According to r2SCAN+rVV10, polar orthorhombic (Pca21) ZrO2 with N on 1.56% of the anion sites and Cl on 1.56% of the anion sites (stress-free, Zr32O62NCl cell) has a volume per cation site of 34.24 Å³ and a mean polar displacement of the anions from their fluorite sites of 0.294 Å.

According to HSE06+D3(BJ), the sulfur vacancy with an added hydrogen atom near the interface of amorphous SiO<sub>2</sub> deposited on monolayer MoS<sub>2</sub> (z = 1.5 Å into the MoS<sub>2</sub> monolayer, with z = 0 at interface 1) (remark: one site in one model; this method missed its lab check) has an isotropic Mo-95 hyperfine coupling of the atom with the most spin (charge state -2) of 60.4 MHz.

At the r2SCAN ΔSCF on r2SCAN+rVV10 geometries level, a Co atom (bonded to 5 C and Co; one of 2 alike) of intact adsorbed dicobalt hexacarbonyl tert-butylacetylene on clean monoclinic HfO<sub>2</sub>(-111) surface (θ = 0.76 nm⁻²) (remark: not checked against measurements; at best metastable, as a reacted form is lower; less sure for a transition metal in a compound) shows a core-level Co 2p3/2 binding-energy shift (relative to Co bonded to 5 C and Co in gaseous CCTBA) of -1.19 eV, an initial-state part of the Co 2p3/2 shift (relative to Co bonded to 5 C and Co in gaseous CCTBA) of -0.30 eV and a final-state (screening) part of the Co 2p3/2 shift (relative to Co bonded to 5 C and Co in gaseous CCTBA) of -0.89 eV.

At the DFT-HSE06 level, Ga-site Cu with added H close to the a-SiO<sub>2</sub>/a-InGaZnO<sub>4</sub> interface (distance from interface 1 into the amorphous InGaZnO<sub>4</sub>: 2.8 Å) (remark: one site in one model; a broken-symmetry spin state; not checked against measurements) shows a binding energy (positive if bound) relative to a free H atom (Fermi level at the VBM of amorphous InGaZnO4) of 5.15 eV.

According to DFT-r2SCAN, an O vacancy with added 2 F near the interface of orthorhombic Hf0.5Zr0.5O2(100) on amorphous SiO2 (5.7 Å into the amorphous SiO2 from interface 1) (remark: one site in one model; shallow levels aren't counted) has a stable charge across the gap of orthorhombic Hf0.5Zr0.5O2 of 0.00 e.

At the r2SCAN ΔSCF on r2SCAN+rVV10 geometries level, a surface Si atom (bonded to H, Si and Ge, and to C of the adsorbate; level with the adsorbate-free surface's top heavy atom) beside intact adsorbed CH2 on Si<sub>0.5</sub>Ge<sub>0.5</sub>(100)-(2×1) with the dangling bond of every dimer atom saturated by one H (θ = 0.82 nm⁻²) (remark: one random arrangement of the alloy; partly dissociated, with a bond stretched by over 18%; at best metastable, as a reacted form is lower; a bond of the surface opens) shows an initial-state part of the Si 2p3/2 shift (relative to the substrate's own line) of -0.05 eV and a final-state (screening) part of the Si 2p3/2 shift (relative to the substrate's own line) of 0.48 eV.

At the r2SCAN ΔSCF level, a P<sub>S</sub> center in sphalerite (zinc monosulfide) (charge -1, atom: S with 4 Zn at 2.31 to 2.38 Å, 3.8 Å from the defect) (remark: such values missed their lab check, which had only other elements) shows a core-level S 2p binding-energy shift (relative to the perfect crystal) of -0.47 eV, an initial-state part of the S 2p shift (relative to the perfect crystal) of -0.45 eV and a final-state (screening) part of the S 2p shift (relative to the perfect crystal) of -0.02 eV.

At the DFT-HSE06 level, a Cu<sub>Zn</sub>-S<sub>O</sub> pair in zinc monoxide (charge +1, spin 1, about Cs symmetry, nucleus: S with 1 Cu at 2.24 Å and 3 Zn at 2.29 Å, part of the defect, 2.24 Å from the atom with the most spin) (remark: the isotropic part lacks core polarization) shows a principal ³³S hyperfine value (smallest in size) of -2.67 MHz, a principal ³³S hyperfine value (middle in size) of -4.66 MHz and a principal ³³S hyperfine value (largest in size) of 56.0 MHz.

According to DFT-PBEsol, the band of the rock of CH3 bonded to Hf (the higher in wavenumber of 2 such; one mode per cell) at the reacting site after the step O-H* + HfCp2Me2 → O-Hf(C5H5)2Me* + CH4 on Q³ α-cristobalite SiO<sub>2</sub>(101) surface (4.9 SiOH nm⁻²) (cell area 1.6 nm²) (remark: such values missed their lab check in r2SCAN+rVV10; the product may have lower forms) has a harmonic wavenumber of 731 cm-1.

At the RPBE//r2SCAN+rVV10 level, the reaction Bi(CH3)3(g) → Bi(CH3)2* + CH3* (dissociative adsorption; Bi(CH3)2 goes to the As atom and CH3 to the In atom) at two bonded surface atoms (bare In and bare As) on bare InAs(110) (1.57 nm² surface cell) (remark: not checked against measurements) shows an adsorption energy before reaction (negative if bound) of 0.05 eV and a reaction energy (from the separated reactants to the product) of -0.12 eV.

According to HSE06 on r2SCAN+rVV10 geometries, perovskite (KTaO<sub>3</sub>)_8 containing 1 substitutional Nb at Ta positions (no external stress) (remark: not checked against measurements) has an energy relative to 0.875 perovskite KTaO3 + 0.125 perovskite KNbO3 of 6.6 meV per formula unit.

At the LC-ωPBE-D3(BJ)/SMD//B3LYP-D4 level, the breaking of the Zr-O bond in a cluster model of ZrO<sub>2</sub>, Zr(OH)<sub>3</sub>-OZr(OH)<sub>3</sub>, on reaction with H<sub>3</sub>PO<sub>4</sub> in the aqueous phase (no further explicit solvent waters, etchant at 1 M, metal binds the new group first) (remark: this method missed its lab check; in ωB97M-V/SMD it lies below a neighboring minimum, so is no barrier from that side; includes the metal's uptake of water; the metal may hold too few waters; forms with a further bridge, which can be much lower, were left out) shows a Gibbs energy of the first transition state relative to the separated reactants (Zr-O forms, 25 °C) of -29.2 kJ/mol and a Gibbs energy of the second transition state relative to the separated reactants (H transfer, 25 °C) of -35.9 kJ/mol.

At the collision-limit rate theory on ωB97M-V//ωB97X-D3(BJ) level, the gas-phase reaction MoH(O)<sub>2</sub>Br + H<sub>2</sub> → MoH<sub>2</sub>(O)<sub>2</sub> + HBr (remark: this method missed its lab check on rates; no saddle was found, and the real rate may be far lower) shows a log10 of an upper bound on the reaction probability per collision (100 °C, high-pressure limit) of -18.9, a log10 of an upper bound on the reaction probability per collision (200 °C, high-pressure limit) of -14.9, a log10 of an upper bound on the reaction probability per collision (300 °C, high-pressure limit) of -12.3 and a log10 of an upper bound on the reaction probability per collision (400 °C, high-pressure limit) of -10.5.

At the optB88-vdW on rev-vdW-DF2 geometries level, an ordered monolayer of the phosphonic acid C8H19O3P (R-PO(OH)2 → RPO3H* + H*, R = octyl, H* on a surface anion) on clean h-La<sub>2</sub>O<sub>3</sub>(0001) surface (remark: not checked against measurements; a small difference, which magnifies errors; at one density or more, protons moved, so the layer isn't quite the equation's product; at one density or more, includes a rearrangement of the surface) shows a reaction energy per added molecule (on going from 2.99 to 3.74 per nm², negative if favourable) of -4.4 eV and a reaction energy per added molecule (on going from 3.74 to 4.99 per nm², negative if favourable) of 0.1 eV.

According to DFT-r2SCAN, an O atom (bonded to 2 In and 2 Ga; 2.40 Å from the defect) at an O vacancy holding one H (charge +1; as H on metal; the missing O was bonded to 4 Ga; nearest metals Ga at 1.9 Å, Ga at 2.2 Å, Ga at 2.3 Å, Ga at 2.5 Å and Ga at 3.3 Å) in non-crystalline In-Ga oxide of metal composition In:Ga = 1:5 (remark: such values missed their lab check; a learned potential made the glass) has a quadrupole coupling C_Q of ¹⁷O of -3.85 MHz and a field-gradient asymmetry η of 0.82.

At the HSE06 on r2SCAN geometries level, an In atom (neighbours O at 2.02, 2.10, 2.10 and 2.55 Å; H at 1.84 Å; nearest metal Ga at 2.99 Å; 1.84 Å from the defect) at an O vacancy holding one H (charge 0; as H on metal; the missing O was bonded to 2 In and 2 Ga; nearest metals Ga at 1.8 Å, In at 2.0 Å, In at 2.3 Å, Ga at 2.5 Å and Ga at 3.7 Å) in non-crystalline In-Ga oxide of metal composition In:Ga = 1:2 (remark: a learned potential made the glass; it may ionize in a larger cell; this form is never the stable one in HSE06) shows a net s spin on the atom (in its PAW sphere) of 0.009 electrons, a net p spin on the atom (in its PAW sphere) of 0.017 electrons and a net d spin on the atom (in its PAW sphere) of 0.004 electrons.

According to LAK on r2SCAN geometries, a Ga atom (with a share of the trapped electrons; neighbours O at 1.90, 1.91 and 1.96 Å; nearest metal In at 2.80 Å; 1.46 Å from the defect) at an O vacancy holding one H (charge -1; as H on metal; the missing O was bonded to 1 In, 1 Ga and 1 Zn; nearest metals Ga at 1.5 Å, In at 1.8 Å, Zn at 2.1 Å, In at 3.6 Å and In at 3.6 Å) in amorphous 2:1:1 indium-gallium-zinc oxide (remark: such values missed their lab check; a learned potential made the glass; it may ionize in a larger cell; metals trap two of the electrons, and in HSE06 such forms are almost never as stable as charge +1) has a quadrupole coupling C_Q of ⁷¹Ga of -22.4 MHz and a field-gradient asymmetry η of 0.47.

According to DFT-r2SCAN, phosphorus on the antimony sublattice at the Sb-core 90° Shockley partial dislocation in gallium(III) antimonide (F-43m) (Burgers vector 1/6⟨112⟩, line along ⟨110⟩, glide plane (111), core structure: glide set, with the double-period reconstruction, one defect per 17.3 Å of line) has a distance from P to its nearest atom (in the bulk, charge 0) of 2.43 Å, a Löwdin charge of P (in the bulk, charge 0) of -0.05 e and a relaxation volume (in the bulk, charge 0) of -19.8 Å³.

According to DFT-r2SCAN, the Σ3 [1-10](111) symmetric tilt grain boundary in IrAl of CsCl type, doped with F on an interstitial site (A = 0.62 nm² per solute) (remark: not checked against measurements; the fracture surfaces are metastable; the host has moments that may be an artifact) has a Rice-Wang change in the work of separation per solute atom (negative if embrittling) (solute at its most stable site on either fracture surface) of -2.07 eV and a change in the work of separation per area (solute at its most stable site on either fracture surface) of -0.53 J/m².

At the rev-vdW-DF2 level, PtSSe(Se-Pt-S)/SnS<sub>2</sub> on sliding AbC AbC → AbC BcA, PtSSe on top and its atoms listed from the bottom (stacking listed bottom to top, anions in uppercase, layers strained to a common in-plane lattice constant) (remark: not checked against measurements) shows a lattice constant of 3.651 Å, a change in the electrostatic potential step (vacuum above minus below) of 81.9 mV and a switchable 2D polarization (half the magnitude of the change in the vertical dipole per area) of 0.362 pC/m.

According to r2SCAN+rVV10, SiH<sub>2</sub>Cl<sub>2</sub> on freestanding 1L-MoSe<sub>2</sub> (molecular adsorbate, areal density 0.66 nm⁻²) has a shortest nonbonded distance from adsorbate Si to surface Se of 3.73 Å, a largest change in Si-Cl bond length on adsorption of 0.003 Å and a largest change in Si-H bond length on adsorption of 0.001 Å.

According to G0W0@ωB97X-D3(BJ)//ωB97X-D3(BJ), gaseous InHI (name: hydridoiodoindium) (remark: not checked against measurements) has a binding energy of occupied level 7 (counted from the highest, with levels of like energy grouped) of 14.1 eV, a binding energy of occupied level 8 (counted from the highest, with levels of like energy grouped) of 20.6 eV and a binding energy of occupied level 9 (counted from the highest, with levels of like energy grouped) of 25.2 eV.

At the rev-vdW-DF2 level, an ordered monolayer of the phosphonic acid C6H6F9O3P (R-PO(OH)2 → RPO3H* + H*, R = 1H,1H,2H,2H-perfluorohexyl, H* on a surface anion) on pristine AlN(10-10) (2.59 molecules/nm², 2 per cell) (remark: this kind of calculation missed its lab check; such tilts were far too large; protons moved, so the layer isn't quite the equation's product) shows a mean tilt of the tails from the surface normal of 59 degrees.

At the transition-state theory on r2SCAN+rVV10 level, the reaction Ta-N + H2 → Ta-H + H-N of one molecule with one Ta-N bond in amorphous phase of Ta<sub>3</sub>N<sub>5</sub> (one representative bond, d(Ta–N) = 2.18 Å, forming ∠Ta–N–Ta = 92° and 95°, attacked Ta bound to 6 N, leaving N to 3 Ta) (remark: not checked against measurements; a learned potential made the glass; includes the molecule's move from another atom, where it may react more easily; the attacked bond doesn't fully break; no tunnelling or back reaction) shows a log10 of the prefactor in s⁻¹ (including the zero-point term, 25 °C) of 14.1, a log10 of the prefactor in s⁻¹ (including the zero-point term, 400 °C) of 13.5 and a log10 of the prefactor in s⁻¹ (including the zero-point term, 900 °C) of 13.2.